DFT results

HSE06 hybrid DFT gives ZrP2S6 (space group Fdd2, no. 43) (in the unit cell of TiP2S6) a calculated band gap of 3.0 eV.

PBE0@PBE gives GeSi5N8 (space group Pm) (+3% uniaxial strain along [010], other dimensions held) a calculated band gap of 5.6 eV.